We ran HSE06+D3 on HfSn2S2Se4 (Cm) (+0.8% uniaxial strain along [010]) and found that its maximum first-shell Sn–neighbour separation r$_{max}$ is 2.733 Å and its mean transverse normal strain is -0.206 %.
We ran vdW-DF-cx on Al$_{2}$GaIn$_{3}$As$_{6}$ (Cm) and found that its directionally averaged hole effective mass (harmonic mean) is 0.070 m₀ and its optical transition energy (median) is 3.326 eV.
When Ta$_{2}$BaKO$_{6}$ (Fm-3m) is calculated with r2SCAN meta-GGA, the cell length a is 8.094 Å, the theoretical density is 7.946 g/cm^3 and the average nearest-neighbor distance ⟨d$_{NN}$⟩ is 2.191 Å.
We ran rev-vdW-DF2 on ordered Ta$_{0.625}$Nb$_{0.375}$ (Im-3m) and found that its lowest zone-center optical phonon frequency (negative if imaginary) is 98.07 cm-1.
When Ag$_{2}$BaSiO$_{3}$Se (Cmm2) is calculated with mBJ, the directionally averaged hole effective mass (harmonic mean) is 1.488 m₀.
We ran r2SCAN meta-GGA on AlCrHf$_{4}$N$_{2}$ (P-6m2) (remark: doubtful) and found that its enthalpy of formation is -0.90 eV/atom.
When LiAg2BiSe4 (I-4) is calculated with PET-MAD-S 1.6 (machine-learned potential) (remark: without LO-TO splitting), the highest-frequency Γ mode without LO–TO splitting is 343 cm-1.
When CuPtW$_{2}$Nb$_{4}$ (R-3m) is calculated with SevenNet-0 (machine-learned potential), the V/N is 16.7 Å3/atom.
When Mg4SeSTe2 (P1) is calculated with r2SCAN meta-GGA, the enthalpy of formation is -1.27 eV/atom.
When Ni2Pd2Si (Cmmm) is calculated with r2SCAN meta-GGA, the enthalpy of formation is -0.26 eV/atom.
When C$_{20}$H$_{13}$Br$_{2}$N (P-1) is calculated with rVV10, the enthalpy of formation is -0.06 eV/atom.
When ZrCdAg$_{2}$SSe$_{3}$ (Amm2) is calculated with MACE-MPA-0 (machine-learned potential), the enthalpy of formation is -0.58 eV/atom.